First-principles data

1. Cs2Tl2Br3Cl3 in Fmm2, +0.8% uniaxial strain along [010]: GGA-PBEsol volume 36 Å³/atom
2. CdTiCl6, two-dimensional crystal: GGA-PBEsol electron affinity 5.7 eV
3. TiSiO4 (titanium orthosilicate) in No. 65: LDA (VWN) theoretical smallest direct gap 1.020 eV
4. ordered AlAs0.5Sb0.5 in No. 115: GW (G0W0@PBE) theoretical band gap 1.4 eV
5. PtCu2 in No. 164: GGA-PBEsol (remark: doubtful: it includes the strain energy of another functional's geometry) formation energy -0.1 eV/atom
6. LuMgAlC2 in No. 115: PET-OMAD-S (machine-learned potential) bulk modulus 116 GPa
7. ordered Al0.75In0.25P in No. 215, -0.5% uniaxial deformation along [001]: GFN1-xTB (tight binding) volume 23 Å³/atom
8. ordered VS1.5Te0.5 in No. 44, in the unit cell of Mo2S3Te: PBE+D3(BJ) density of states within about 0.4 eV of the Fermi level 0.613 states/eV per atom, spin polarisation near the Fermi level -17.35 %, largest spin moment on one atom 0.726 μB
9. Ga2TeSe, sheet: GGA-PBE lattice constant a 3.980 Å, mean distance to the nearest neighbour 2.537 Å, height between the outermost atoms 4.912 Å, shortest distance from Se to its first shell of neighbours 2.549 Å, longest distance from Se to its first shell of neighbours 2.549 Å
10. Nb3GeO8 in No. 123: GGA-PBE theoretical band gap 0.0 eV
11. La2Cl3I3 in Amm2, -0.75% uniaxial strain along [100]: MACE-MPA-0+D3(BJ) (machine-learned potential) energy relative to the unstrained cell 0.273 meV/atom, uniaxial stress, positive in tension -0.376 GPa
12. MgGd2Si2 in No. 127: PBE+U volume 22 Å³/atom